Calculated properties

When the complex formation equilibrium [Ga(H2O)6]³⁺ + H2P2O7²⁻ ⇄ [Ga(H2P2O7)(H2O)4]⁺ + 2 H2O in aqueous medium (ligand, in any protonation state: pyrophosphate) is calculated with PBE0-D3(BJ)/SMD//B3LYP-D4 with no outer waters (remark: the same calculation in ωB97M-V/SMD missed its lab check; the method's mean absolute error on like measurements is 8.8 log units), the log10 of the binding constant at 25 °C is 21.3.